First-principles data

With HSE06 hybrid DFT, we obtain for SnSi7 in R3m a theoretical energy band gap of 0.42 eV.